Simulation summary

[r2SCAN meta-GGA] Ba2IrO4(0 0 1) slab (space group I4/mmm), 13.2 Å slab: density of states within about 0.2 eV of the Fermi level = 0.521 states/eV per atom
[DFT (PBEsol)] Ta8Ru (space group I4/mmm): density of states within about 0.2 eV of the Fermi level = 0.993 states/eV per atom, shear modulus (Hill average) = 62.63 GPa, Young's modulus (Hill average) = 171.8 GPa, elastic constant C11 = 309.1 GPa, elastic constant C12 = 156.8 GPa, elastic constant C13 = 195.1 GPa
[r2SCAN+rVV10] InAuNiSn(0 1 0) slab (space group C2/m), 4.1 Å slab: density of states within about 0.2 eV of the Fermi level = 0.491 states/eV per atom
[r2SCAN meta-GGA] Y5RuCu4(1 1 0) slab (space group P4/mmm), 4.8 Å slab (remark: doubtful): density of states within about 0.2 eV of the Fermi level = 0.771 states/eV per atom
[r2SCAN meta-GGA] NiSn, thin (11-20)-oriented layer, t ≈ 14 Å, outermost Sn atoms replaced with Ge: density of states within about 0.2 eV of the Fermi level = 0.551 states/eV per atom
[HSE06 hybrid DFT] Ti2Ru(0 1 0) slab (space group Cmcm), 19.8 Å slab: density of states within about 0.2 eV of the Fermi level = 0.706 states/eV per atom
[r2SCAN meta-GGA] NiCu3 (space group P4/mmm), (110) surface, 8.8 Å film: density of states within about 0.2 eV of the Fermi level = 0.608 states/eV per atom
[HSE06 hybrid DFT] Mg2NiSi (space group P63/mmc): density of states within about 0.2 eV of the Fermi level = 0.284 states/eV per atom
[r2SCAN+D3(BJ)] HfZrTaSe6 (space group R3), 2D sheet, 1 ML: density of states within about 0.2 eV of the Fermi level = 0.423 states/eV per atom
[BEEF-vdW] CoNiCu4 (space group P3m1), (11-20) surface, 7.5 Å film: density of states within about 0.2 eV of the Fermi level = 0.712 states/eV per atom, spin polarisation near the Fermi level = -56.30 %, largest spin moment on one atom = 1.827 μB
[DFT-LDA] LaNiCuSi2(1 0 0) slab (space group P4/nmm), 8.2 Å slab: density of states within about 0.2 eV of the Fermi level = 0.639 states/eV per atom
[optB88-vdW] PdNi2B(0 0 1) slab (space group Cmcm), 10.0 Å slab: density of states within about 0.2 eV of the Fermi level = 0.630 states/eV per atom
[rVV10] TaSnSSe3 (space group Pm), 2D sheet, 4 ML: density of states within about 0.2 eV of the Fermi level = 0.383 states/eV per atom
[MS-B86bl] Nb2Co (space group I4/mcm): density of states within about 0.2 eV of the Fermi level = 0.898 states/eV per atom
[DFT (PBEsol)] ScAlGe(1 0 0) slab (space group P4/nmm), 3.9 Å slab: density of states within about 0.2 eV of the Fermi level = 0.822 states/eV per atom
[N12] full-Heusler TiNi2Sn: density of states within about 0.2 eV of the Fermi level = 0.654 states/eV per atom, mean Fermi velocity = 3.008 10⁵ m/s